{"formula": "intermetallic Ir₂FeNi", "sg": "I-4m2, no. 119", "xc": "HSE06", "calculated band-gap energy [eV]": 0.00}
{"formula": "ScSbS₂", "sg": "P1, no. 1", "xc": "GGA-PBEsol", "remark": "without LO-TO splitting", "highest Γ-point phonon frequency [cm^-1]": 340}